Simulation summary

Formula	Space group	Functional	Result	experimental value
Cs5SiAs3	Pnma	r²SCAN+rVV10	bulk modulus 18 GPa	-
YHf2B6	P6/mmm	r²SCAN	plasma frequency 5.33 eV; rms Fermi velocity 8.72 ×10⁵ m/s; resistivity times mean free path 15.2 ×10⁻¹⁶ Ω m²; lowest plasma frequency 5.08 eV; highest plasma frequency 5.46 eV; resistivity times mean free path along best axis 14.2 ×10⁻¹⁶ Ω m²	-
SrRhIrP2	I-4m2	r²SCAN	energy of formation -1.00 eV/atom	-
Cu5Au2Zn intermetallic	I4/mmm	r²SCAN	mean interband ε2 from 800 to 2500 nm 21	-
barium platinum plutonium oxide Ba2PtPuO6	C2/m	r²SCAN	energy of formation -2.54 eV/atom	-
LaYAl4 intermetallic	F-43m	r²SCAN	colour CIELAB (L*) 83; colour CIELAB (a*) -3; colour CIELAB (b*) 3; colour CIELAB (C*) 4	-
Pd5Au6Sn intermetallic	Immm	r²SCAN	mean Bader basin volume (Pd) 15.6 Å³; mean Bader basin volume (Au) 17.8 Å³; mean Bader basin volume (Sn) 15.5 Å³	-
TaSb2	C2/m	r²SCAN	shear modulus 78.7 GPa; Young's modulus 190 GPa; Poisson ratio 0.21; density 10.3 g/cm³; hydrostatic bulk modulus 108 GPa; universal anisotropy index 0.39	bulk modulus 131.2 GPa (monoclinic, third-order Birch-Murnaghan fit, high-pressure synchrotron XRD)